Calculated properties

PBEsol + Boltzmann transport with a constant mean free path predicts that PdTa2Se6 (space group C2/m) (r2SCAN-relaxed structure, b < c < a) (remark: not checked against measurements; without dispersion, so weakly bound layers or chains may lie too far apart) has a transverse orbital magnetoresistance Δρ/ρ (averaged over three axes, with field times mean free path at 100 T nm) of 1.9 %, a transverse orbital magnetoresistance Δρ/ρ (averaged over three axes, with field times mean free path at 1000 T nm) of 56 %, a longitudinal orbital magnetoresistance Δρ/ρ (averaged over three axes, with field times mean free path at 100 T nm) of 2.3 % and a longitudinal orbital magnetoresistance Δρ/ρ (averaged over three axes, with field times mean free path at 1000 T nm) of 64 %.
HSE06 + Boltzmann transport with a constant mean free path predicts that HfOsP (space group P-62m) (r2SCAN structure) (remark: not checked against measurements) has a transverse orbital magnetoresistance Δρ/ρ (averaged over three axes, with field times mean free path at 100 T nm) of 2.4 %, a transverse orbital magnetoresistance Δρ/ρ (averaged over three axes, with field times mean free path at 1000 T nm) of 45 %, a longitudinal orbital magnetoresistance Δρ/ρ (averaged over three axes, with field times mean free path at 100 T nm) of 1.1 % and a longitudinal orbital magnetoresistance Δρ/ρ (averaged over three axes, with field times mean free path at 1000 T nm) of 22 %.
LAK + Boltzmann transport with a constant mean free path predicts that C15 Mo2Zr (relaxed using the r2SCAN functional) (remark: not checked against measurements) has a transverse orbital magnetoresistance Δρ/ρ (averaged over three axes, with field times mean free path at 100 T nm) of 0.51 %, a transverse orbital magnetoresistance Δρ/ρ (averaged over three axes, with field times mean free path at 1000 T nm) of 23 %, a longitudinal orbital magnetoresistance Δρ/ρ (averaged over three axes, with field times mean free path at 100 T nm) of 0.12 % and a longitudinal orbital magnetoresistance Δρ/ρ (averaged over three axes, with field times mean free path at 1000 T nm) of 4.3 %.
r2SCAN + Boltzmann transport with a constant mean free path gives HfCuGa (space group P63/mmc) (r2SCAN structure) (remark: not checked against measurements; the lattice has imaginary phonons at 295 K in one or more functionals) a transverse orbital magnetoresistance Δρ/ρ (averaged over three axes, with field times mean free path at 100 T nm) of 1.7 %, a transverse orbital magnetoresistance Δρ/ρ (averaged over three axes, with field times mean free path at 1000 T nm) of 36 %, a longitudinal orbital magnetoresistance Δρ/ρ (averaged over three axes, with field times mean free path at 100 T nm) of 1.0 % and a longitudinal orbital magnetoresistance Δρ/ρ (averaged over three axes, with field times mean free path at 1000 T nm) of 17 %.
HSE06 + Boltzmann transport with a constant mean free path gives MoCoB (space group Pnma) (r2SCAN structure, axes b < a < c) (remark: not checked against measurements) a transverse orbital magnetoresistance Δρ/ρ (averaged over three axes, with field times mean free path at 100 T nm) of 1.5 %, a transverse orbital magnetoresistance Δρ/ρ (averaged over three axes, with field times mean free path at 1000 T nm) of 41 %, a longitudinal orbital magnetoresistance Δρ/ρ (averaged over three axes, with field times mean free path at 100 T nm) of 0.46 % and a longitudinal orbital magnetoresistance Δρ/ρ (averaged over three axes, with field times mean free path at 1000 T nm) of 9.8 %.
PBEsol + Boltzmann transport with a constant mean free path gives GaAuCa (space group Pnma) (crystal structure from r2SCAN, cell edges b, a, c in order of increasing length) (remark: not checked against measurements) a transverse orbital magnetoresistance Δρ/ρ (averaged over three axes, with field times mean free path at 100 T nm) of 3.0 %, a transverse orbital magnetoresistance Δρ/ρ (averaged over three axes, with field times mean free path at 1000 T nm) of 54 %, a longitudinal orbital magnetoresistance Δρ/ρ (averaged over three axes, with field times mean free path at 100 T nm) of 1.3 % and a longitudinal orbital magnetoresistance Δρ/ρ (averaged over three axes, with field times mean free path at 1000 T nm) of 23 %.
r2SCAN with spin–orbit coupling + Boltzmann transport with a constant mean free path gives ditantalum boride (space group I4/mcm) (relaxed using the r2SCAN functional) (remark: not checked against measurements; the lattice has imaginary phonons at 295 K in one or more functionals) a transverse orbital magnetoresistance Δρ/ρ (averaged over three axes, with field times mean free path at 100 T nm) of 0.85 %, a transverse orbital magnetoresistance Δρ/ρ (averaged over three axes, with field times mean free path at 1000 T nm) of 26 %, a longitudinal orbital magnetoresistance Δρ/ρ (averaged over three axes, with field times mean free path at 100 T nm) of 0.60 % and a longitudinal orbital magnetoresistance Δρ/ρ (averaged over three axes, with field times mean free path at 1000 T nm) of 21 %.
PBEsol + Boltzmann transport with a constant mean free path predicts that niobium gallium carbide MAX phase (relaxed using the r2SCAN functional) (remark: not checked against measurements) has a transverse orbital magnetoresistance Δρ/ρ (averaged over three axes, with field times mean free path at 100 T nm) of 1.0 %, a transverse orbital magnetoresistance Δρ/ρ (averaged over three axes, with field times mean free path at 1000 T nm) of 25 %, a longitudinal orbital magnetoresistance Δρ/ρ (averaged over three axes, with field times mean free path at 100 T nm) of 0.54 % and a longitudinal orbital magnetoresistance Δρ/ρ (averaged over three axes, with field times mean free path at 1000 T nm) of 12 %.
r2SCAN + Boltzmann transport with a constant mean free path predicts that AuLuGe (space group P63mc) (relaxed using the r2SCAN functional) (remark: not checked against measurements) has a transverse orbital magnetoresistance Δρ/ρ (averaged over three axes, with field times mean free path at 100 T nm) of 2.9 %, a transverse orbital magnetoresistance Δρ/ρ (averaged over three axes, with field times mean free path at 1000 T nm) of 130 %, a longitudinal orbital magnetoresistance Δρ/ρ (averaged over three axes, with field times mean free path at 100 T nm) of 0.61 % and a longitudinal orbital magnetoresistance Δρ/ρ (averaged over three axes, with field times mean free path at 1000 T nm) of 13 %.
r2SCAN + Boltzmann transport with a constant mean free path gives Ni4LaSi (space group Cmmm) (r2SCAN cell and atomic positions, with b > a > c) (remark: not checked against measurements) a transverse orbital magnetoresistance Δρ/ρ (averaged over three axes, with field times mean free path at 100 T nm) of 1.6 %, a transverse orbital magnetoresistance Δρ/ρ (averaged over three axes, with field times mean free path at 1000 T nm) of 42 %, a longitudinal orbital magnetoresistance Δρ/ρ (averaged over three axes, with field times mean free path at 100 T nm) of 1.0 % and a longitudinal orbital magnetoresistance Δρ/ρ (averaged over three axes, with field times mean free path at 1000 T nm) of 25 %.
r2SCAN with spin–orbit coupling + Boltzmann transport with a constant mean free path gives LuRh4B4 (space group P42/nmc) (r2SCAN structure) (remark: not checked against measurements) a transverse orbital magnetoresistance Δρ/ρ (averaged over three axes, with field times mean free path at 100 T nm) of 2.1 %, a transverse orbital magnetoresistance Δρ/ρ (averaged over three axes, with field times mean free path at 1000 T nm) of 46 %, a longitudinal orbital magnetoresistance Δρ/ρ (averaged over three axes, with field times mean free path at 100 T nm) of 0.77 % and a longitudinal orbital magnetoresistance Δρ/ρ (averaged over three axes, with field times mean free path at 1000 T nm) of 15 %.
PBEsol + Boltzmann transport with a constant mean free path predicts that T2-molybdenum borosilicide (relaxed using the r2SCAN functional) (remark: not checked against measurements) has a transverse orbital magnetoresistance Δρ/ρ (averaged over three axes, with field times mean free path at 100 T nm) of 4.6 %, a transverse orbital magnetoresistance Δρ/ρ (averaged over three axes, with field times mean free path at 1000 T nm) of 63 %, a longitudinal orbital magnetoresistance Δρ/ρ (averaged over three axes, with field times mean free path at 100 T nm) of 2.5 % and a longitudinal orbital magnetoresistance Δρ/ρ (averaged over three axes, with field times mean free path at 1000 T nm) of 26 %.
PBEsol + Boltzmann transport with a constant mean free path predicts that Pt2MgCa2 (space group Immm) (relaxed using the r2SCAN functional, a the shortest axis and c the longest) (remark: not checked against measurements) has a transverse orbital magnetoresistance Δρ/ρ (averaged over three axes, with field times mean free path at 100 T nm) of 1.2 %, a transverse orbital magnetoresistance Δρ/ρ (averaged over three axes, with field times mean free path at 1000 T nm) of 32 %, a longitudinal orbital magnetoresistance Δρ/ρ (averaged over three axes, with field times mean free path at 100 T nm) of 0.59 % and a longitudinal orbital magnetoresistance Δρ/ρ (averaged over three axes, with field times mean free path at 1000 T nm) of 13 %.
r2SCAN with spin–orbit coupling + Boltzmann transport with a constant mean free path gives Ga2Ir (space group Cmcm) (r2SCAN-relaxed structure, a < c < b) (remark: not checked against measurements) a transverse orbital magnetoresistance Δρ/ρ (averaged over three axes, with field times mean free path at 100 T nm) of 1.6 %, a transverse orbital magnetoresistance Δρ/ρ (averaged over three axes, with field times mean free path at 1000 T nm) of 43 %, a longitudinal orbital magnetoresistance Δρ/ρ (averaged over three axes, with field times mean free path at 100 T nm) of 0.20 % and a longitudinal orbital magnetoresistance Δρ/ρ (averaged over three axes, with field times mean free path at 1000 T nm) of 6.5 %.
LAK + Boltzmann transport with a constant mean free path predicts that Cd2PdCa (space group Pnma) (r2SCAN cell and atomic positions, with b > a > c) (remark: not checked against measurements) has a transverse orbital magnetoresistance Δρ/ρ (averaged over three axes, with field times mean free path at 100 T nm) of 4.7 %, a transverse orbital magnetoresistance Δρ/ρ (averaged over three axes, with field times mean free path at 1000 T nm) of 87 %, a longitudinal orbital magnetoresistance Δρ/ρ (averaged over three axes, with field times mean free path at 100 T nm) of 2.3 % and a longitudinal orbital magnetoresistance Δρ/ρ (averaged over three axes, with field times mean free path at 1000 T nm) of 35 %.
r2SCAN with spin–orbit coupling + Boltzmann transport with a constant mean free path predicts that weberite-type Ag2Te2O7 (r2SCAN-relaxed structure, a < c < b) (remark: not checked against measurements; its Fermi surface is small, so slight doping could change this greatly; it has a gap, or nearly one, in some functional, so may be no metal) has a transverse orbital magnetoresistance Δρ/ρ (averaged over three axes, with field times mean free path at 100 T nm) of 1.6 %, a transverse orbital magnetoresistance Δρ/ρ (averaged over three axes, with field times mean free path at 1000 T nm) of 65 %, a longitudinal orbital magnetoresistance Δρ/ρ (averaged over three axes, with field times mean free path at 100 T nm) of 0.32 % and a longitudinal orbital magnetoresistance Δρ/ρ (averaged over three axes, with field times mean free path at 1000 T nm) of 3.4 %.
LAK + Boltzmann transport with a constant mean free path predicts that Ir3HfB4 (space group P63/m) (relaxed using the r2SCAN functional) (remark: not checked against measurements) has a transverse orbital magnetoresistance Δρ/ρ (averaged over three axes, with field times mean free path at 100 T nm) of 0.81 %, a transverse orbital magnetoresistance Δρ/ρ (averaged over three axes, with field times mean free path at 1000 T nm) of 31 %, a longitudinal orbital magnetoresistance Δρ/ρ (averaged over three axes, with field times mean free path at 100 T nm) of 0.45 % and a longitudinal orbital magnetoresistance Δρ/ρ (averaged over three axes, with field times mean free path at 1000 T nm) of 18 %.
PBEsol + Boltzmann transport with a constant mean free path gives Ni5La2C3 (space group P4/mbm) (relaxed using the r2SCAN functional) (remark: not checked against measurements) a transverse orbital magnetoresistance Δρ/ρ (averaged over three axes, with field times mean free path at 100 T nm) of 4.4 %, a transverse orbital magnetoresistance Δρ/ρ (averaged over three axes, with field times mean free path at 1000 T nm) of 99 %, a longitudinal orbital magnetoresistance Δρ/ρ (averaged over three axes, with field times mean free path at 100 T nm) of 1.9 % and a longitudinal orbital magnetoresistance Δρ/ρ (averaged over three axes, with field times mean free path at 1000 T nm) of 21 %.
HSE06 + Boltzmann transport with a constant mean free path predicts that Hg3La (space group P63/mmc) (relaxed using the r2SCAN functional) (remark: not checked against measurements) has a transverse orbital magnetoresistance Δρ/ρ (averaged over three axes, with field times mean free path at 100 T nm) of 2.8 %, a transverse orbital magnetoresistance Δρ/ρ (averaged over three axes, with field times mean free path at 1000 T nm) of 73 %, a longitudinal orbital magnetoresistance Δρ/ρ (averaged over three axes, with field times mean free path at 100 T nm) of 1.5 % and a longitudinal orbital magnetoresistance Δρ/ρ (averaged over three axes, with field times mean free path at 1000 T nm) of 26 %.
r2SCAN + Boltzmann transport with a constant mean free path gives Ni3N (space group P6322) (r2SCAN structure) (remark: not checked against measurements) a transverse orbital magnetoresistance Δρ/ρ (averaged over three axes, with field times mean free path at 100 T nm) of 0.84 %, a transverse orbital magnetoresistance Δρ/ρ (averaged over three axes, with field times mean free path at 1000 T nm) of 24 %, a longitudinal orbital magnetoresistance Δρ/ρ (averaged over three axes, with field times mean free path at 100 T nm) of 0.31 % and a longitudinal orbital magnetoresistance Δρ/ρ (averaged over three axes, with field times mean free path at 1000 T nm) of 8.1 %.
r2SCAN with spin–orbit coupling + Boltzmann transport with a constant mean free path predicts that LaRh3Ga2 (space group P6/mmm) (r2SCAN structure) (remark: not checked against measurements) has a transverse orbital magnetoresistance Δρ/ρ (averaged over three axes, with field times mean free path at 100 T nm) of 1.1 %, a transverse orbital magnetoresistance Δρ/ρ (averaged over three axes, with field times mean free path at 1000 T nm) of 29 %, a longitudinal orbital magnetoresistance Δρ/ρ (averaged over three axes, with field times mean free path at 100 T nm) of 0.54 % and a longitudinal orbital magnetoresistance Δρ/ρ (averaged over three axes, with field times mean free path at 1000 T nm) of 11 %.
PBEsol + Boltzmann transport with a constant mean free path gives Sn6NiLu2 (space group Cmmm) (r2SCAN-relaxed structure, a < c < b) (remark: not checked against measurements) a transverse orbital magnetoresistance Δρ/ρ (averaged over three axes, with field times mean free path at 100 T nm) of 3.2 %, a transverse orbital magnetoresistance Δρ/ρ (averaged over three axes, with field times mean free path at 1000 T nm) of 80 %, a longitudinal orbital magnetoresistance Δρ/ρ (averaged over three axes, with field times mean free path at 100 T nm) of 1.4 % and a longitudinal orbital magnetoresistance Δρ/ρ (averaged over three axes, with field times mean free path at 1000 T nm) of 22 %.
PBEsol + Boltzmann transport with a constant mean free path gives body-centered cubic sodium (relaxed using the r2SCAN functional) (remark: not checked against measurements) a transverse orbital magnetoresistance Δρ/ρ (averaged over three axes, with field times mean free path at 100 T nm) of 0.00 %, a transverse orbital magnetoresistance Δρ/ρ (averaged over three axes, with field times mean free path at 1000 T nm) of 0.00 %, a longitudinal orbital magnetoresistance Δρ/ρ (averaged over three axes, with field times mean free path at 100 T nm) of 0.00 % and a longitudinal orbital magnetoresistance Δρ/ρ (averaged over three axes, with field times mean free path at 1000 T nm) of 0.00 %.
PBEsol + Boltzmann transport with a constant mean free path predicts that dinickel germanide (space group P63/mmc) (relaxed using the r2SCAN functional) (remark: not checked against measurements; the lattice has imaginary phonons at 295 K in one or more functionals) has a transverse orbital magnetoresistance Δρ/ρ (averaged over three axes, with field times mean free path at 100 T nm) of 0.72 %, a transverse orbital magnetoresistance Δρ/ρ (averaged over three axes, with field times mean free path at 1000 T nm) of 20 %, a longitudinal orbital magnetoresistance Δρ/ρ (averaged over three axes, with field times mean free path at 100 T nm) of 0.45 % and a longitudinal orbital magnetoresistance Δρ/ρ (averaged over three axes, with field times mean free path at 1000 T nm) of 12 %.